{"compound": "Al2BP3", "space_group": "I-4m2", "system": "+2.25% shear strain between [110] and [001]", "method": "DD-RSH-CAM", "calculated minimum direct band gap [eV]": 1.891}
{"compound": "Ca₃InO", "space_group": "Pm3̄m, cubic", "system": "at 2 GPa", "method": "HSE06", "calculated band gap Eg [eV]": 0.00}
{"compound": "IrNbTaTi", "space_group": "F4̄3m, cubic", "method": "r2SCAN+SOC", "density of states within about 0.2 eV of the Fermi energy [states/eV per atom]": 0.729, "Fermi velocity averaged over the Fermi surface [10⁵ m/s]": 3.624}
{"compound": "AgLi₂PS₄", "space_group": "I4̄2m, tetragonal", "system": "+2.25% shear, axes [100] and [001]", "method": "PBEsol", "minimum optical phonon frequency ω_min at the Γ point (imaginary modes negative) [cm-1]": 50.08}
{"compound": "CLiNiRh₂", "space_group": "P4/mmm, tetragonal", "system": "cell parameters taken from MgRh₂NiC", "method": "rev-vdW-DF2", "magnetic moment [μB/atom]": 0.00}
{"compound": "InAl3P3As", "space_group": "Pmm2", "system": "+0.75% biaxial strain in the (001) plane", "method": "r2SCAN", "remark": "without LO-TO splitting", "top zone-centre optical mode [cm-1]": 443}
{"compound": "Cs₄H₄S₂SeTe", "space_group": "Cm, monoclinic", "method": "PET-MAD-S 1.6 (machine-learned potential)", "volume [Å3/atom]": 33.7}
{"compound": "Mo₂PbSn₃", "space_group": "Fmm2, orthorhombic", "method": "PET-OMat-S (machine-learned potential)", "shear modulus (VRH average) [GPa]": 66.46, "Young's modulus E in the Hill approximation [GPa]": 164.3, "ω_max(Γ) of the simulation cell [cm-1]": 211.2, "E_mix (ref. MoSn₂ and MoPb₂, both I4/mcm) [meV/atom]": 10.89, "VRH Poisson's ratio": 0.236, "longitudinal sound speed in the polycrystalline material [km s⁻¹]": 4.463}
{"compound": "half-Heusler IrNbSn", "system": "(001) in-plane biaxial strain of -1.6%", "method": "MACE-MPA-0 (machine-learned potential)", "volume [Å3/atom]": 20.2}
{"compound": "GaGeLa₂Sn₂", "space_group": "P6̄m2, hexagonal", "method": "LAK", "remark": "doubtful: it includes the strain energy of another functional's geometry", "E_form [eV atom⁻¹]": -0.56}
{"compound": "Cl₄In₂NaTl", "space_group": "P2/m, monoclinic", "method": "r2SCAN+rVV10", "volume [Å3/atom]": 29.3}
{"compound": "TaNiGe", "space_group": "Pnma", "method": "PET-OMAD-S (machine-learned potential)", "minimum optical phonon frequency ω_min at the Γ point (imaginary modes negative) [cm-1]": 49.54}